Computed values

formula & space group & case & theory & remark & step-induced dipole moment μ per edge repeat (μ > 0 lowers the work function) [D] \\
\hline
Pt & Fm-3m & step along [011] on the (100) surface, unreconstructed, one layer high, from the vicinal (5 -1 1) surface with terraces 6.9 Å wide & DFT (PBEsol) & such dipoles came out smaller than the few measured ones & 0.051 \\
WSi2 & - & [1-11] step on the (110) surface, unreconstructed single-height step, C11b lattice, vicinal (4 3 -1) slab with 13.7 Å terraces, edge termination ranked second in PBEsol energy at midway μ, least coordinated atom Si (5 neighbours), off-stoichiometric with 1 extra Si atom per period & RPBE on rescaled PBEsol geometries & such dipoles came out smaller than the few measured ones & -0.536 \\